Compound & Symmetry & Functional & Remark & Result \\
\hline
Au7Cu & No. 225 & r2SCAN+rVV10 & - & volume per atom 16.6 Å^3/atom \\
Mn4SSe3 & No. 8 & DFT-PBEsol & not the ground state & net spin moment 2.41 μB/atom \\